Mg3IrO6 [R-3], -2% biaxial strain in the (0001) plane / r2SCAN meta-GGA / reflectance at 589 nm: 30.08 % / refractive index at 589 nm: 1.726 / extinction coefficient at 589 nm: 1.563 / refractive index at 193 nm: 2.229 / extinction coefficient at 193 nm: 1.315
Cr4NiGaC2 [No. 187], [11-20] axis strained by +1.5%, remaining dimensions unchanged / r2SCAN meta-GGA / reflectance at 589 nm: 60.63 % / refractive index at 589 nm: 3.186 / extinction coefficient at 589 nm: 3.853 / refractive index at 193 nm: 1.756 / extinction coefficient at 193 nm: 2.912